Simulation summary

RbNaTlBi, (11-20) thin film, film thickness ~11 Å, plane indexed on the ordered lattice, K replacing the outermost Na atoms by DFT-PBEsol -> ionization energy 2.47 eV
tungsten difluoride dioxide (#9), isolated sheet, 2L by DFT-HSE06 -> ionization energy 10.04 eV
ordered Ba0.5Ca0.5CO3(010) surface (P2_1/m, monoclinic), thickness t = 7.8 Å by DFT-PBEsol -> ionization energy 5.69 eV
lead iodide (#156), isolated sheet, 4L by MGGAC -> ionization energy 6.67 eV
(11-20) Ba<sub>2</sub>AuO<sub>2</sub>I surface (#166), d<sub>slab</sub> = 6.5 Å by revTPSS -> ionization energy 3.73 eV
(11-20) BeZn<sub>2</sub>Se<sub>2</sub>Te surface (#156), d<sub>slab</sub> = 9.9 Å by HSE12s -> ionization energy 6.19 eV
(100) In<sub>2</sub>TeS<sub>4</sub> surface (#87), d<sub>slab</sub> = 14.5 Å by DFT-HSE06 -> ionization energy 6.69 eV
rubidium oxide, (10-10) thin film, ≈14-Å-thick layer by HSE12s -> ionization energy 1.99 eV
(110) copper(III) oxide surface (#43), d<sub>slab</sub> = 11.2 Å by mBEEF -> ionization energy 7.48 eV
(100) Ca<sub>2</sub>Hf<sub>3</sub>O<sub>8</sub> surface (#12), d<sub>slab</sub> = 15.7 Å by r²SCAN+rVV10 -> ionization energy 4.41 eV
In<sub>2</sub>Ga<sub>2</sub>Se<sub>3</sub>Te (#6), isolated sheet, 3L by vdW-DF (remark: doubtful) -> ionization energy 5.73 eV
(001) IrPTe surface (#61), d<sub>slab</sub> = 18.3 Å by r²SCAN+SOC -> ionization energy 4.98 eV